formula, space group, case, functional, remark, E_vac − E_F [eV], lab value
CoNiB2, Amm2, "(010) facet, 5.7 Å slab", PBEsol, -, 5.02, -
Al4P2S3, P-6m2, "(11-20) facet, 7.5 Å slab", PBE, -, 5.53, -
K, -, "(110)-oriented film, thickness ≈ 11 Å", WC, -, 2.40, -
Al3Ag, Pm-3m, "(111) facet, 4.7 Å slab", RPBE+D3, -, 4.14, -
TiRuO4, Cmmm, "(010) facet, 13.2 Å slab", HSE06, doubtful: this k-mesh is coarse for a metal, 6.25, -
BaGe3, P63/mmc, "(10-11) facet, 7.7 Å slab", PBEsol, -, 3.75, -
NbWMoS6, Cm, "sheet, 1 layer", PBE+D3(BJ), -, 5.83, -
B2 CoAl, -, "(110) facet, 8.0 Å slab", r²SCAN, -, 4.92, -
δ-HfN, -, "(001) facet, 9.1 Å slab", PBE, -, 2.28, HfN (Fm-3m): work function = 3.7 eV
Pd4S, P-421c, "(001) facet, 8.3 Å slab", PBEsol, -, 4.83, -
WPBr, R3m, "two-dimensional crystal, 3 layers thick", r²SCAN, doubtful, 5.85, -
VTaTe4, P2/m, "two-dimensional crystal, 1L nanosheet", LDA, -, 4.72, -
Cu3Ti-type Cu3Sn, -, "(100) facet, 6.4 Å slab", PBEsol+D3(BJ), -, 4.68, -
FeTi2S4, C2/m, "(001) facet, 15.2 Å slab", PBEsol, -, 5.04, -
Sr2CuO3, Immm, "(100) surface, 5.3 Å film", PBEsol, -, 2.25, -
SrCu2Sb2, P4/nmm, "(110) facet, 6.8 Å slab", r2SCAN+SOC, -, 4.12, -
MgMnGe, -, "(001) film, about 13 Å thick, with Ga for the outermost Mg", PBE, -, 4.63, -
delta-WN, -, "(11-20) facet, 7.2 Å slab", PBE, -, 4.48, WN (phase not stated): work function = 5 eV
Li2BaSi, Pmmn, "(100) surface, 7.0 Å film", PBE, doubtful, 3.12, -
Fe2SSe, P4mm, "two-dimensional crystal, 1L nanosheet", LDA, doubtful, 5.03, -
SnPb2Si3Ge6, P31m, "(10-10) facet, 12.4 Å slab", LDA, doubtful, 4.26, -
Ni2InSb, Pmn21, "(100) facet, 3.8 Å slab", AM05, -, 4.11, -
hexagonal HfB2, -, "(11-20) facet, 7.8 Å slab", r²SCAN, -, 4.30, HfB2 (P6/mmm): work function = 3.83 eV
RuCuAl4, R-3m, "(11-20) facet, 6.1 Å slab", PBEsol, -, 4.41, -
α-TiNI, -, "two-dimensional crystal, 1L nanosheet", PBE+D3(BJ), -, 5.27, -
CuO, P42/mmc, "(101) surface, 5.0 Å film", PBEsol, -, 5.66, CuO (C2/c): work function = 5.34 eV (photoemission)
CoNiSi4, P4/mmm, "(101) facet, 6.2 Å slab", PBE, -, 4.98, -
NaMoO2, R-3m, "(11-20) surface, 4.2 Å film", r²SCAN, -, 2.22, -
GeSiC, C2/m, "(010) facet, 6.9 Å slab", PBE, -, 4.44, -
PdNiGeSi, Pmn21, "(010) facet, 17.2 Å slab", r²SCAN, -, 4.87, -
PdCoOSe, R3m, "(11-20) surface, 7.9 Å film", PBE, -, 4.96, -
SnCuO2, P4mm, "sheet, 1 layer", PBE+D3, doubtful, 5.07, -